r²SCAN gives S at the O position in MnZrSr₂O₆ (space group Fm3̄m, cubic) (1-in-24 replacement) (remark: not the ground state) a ⟨d⟩ from the doped site to its 2 NNs of 2.238 Å and a relative change in mean atomic volume of 3.466 %. r²SCAN gives Ge substituting for Ga (4-fold site) in SrFeGa4 (space group Pmma) (1 in 16) (remark: doubtful: a label or description may not fit the structure that was computed) a ⟨d⟩ from the doped site to its 2 NNs of 2.260 Å.